Computed values

At the HSE06 hybrid DFT level, C replacing O, plus added H, near the interface of an amorphous SiO2 layer on amorphous InGaZnO4 (2.5 Å from interface 2 on the amorphous InGaZnO4 side) (remark: one site in one model; one charge is only metastable; the glass itself may hold the carrier; the passivant doesn't stay bonded at the defect; includes a wider rearrangement of the stack; an unsure charge correction; this method missed its lab check) shows a (+7/+6) charge transition level above the a-InGaZnO4 VBM of 2.75 eV.